Simulation summary

According to LAK, a (110) film of GaN (thickness of about 8 Å, with substitution of the outermost Ga by In) has an ionization energy of 4.84 eV. At the HSE06@PBE level, a neutral In-on-Al antisite in AlGa2InO6 (space group R3) (40 atoms/cell) shows a calculated largest energy gap near the Fermi level of 4.252 eV and a calculated energy gap between occupied and unoccupied states of 4.252 eV.